Simulation summary

Compound, Symmetry, Theory, Remark, Energy relative to the R3m structure [meV/atom]
SrCO3, "C2/m, monoclinic", optB88-vdW, doubtful: it includes the strain energy of another functional's geometry, 15.32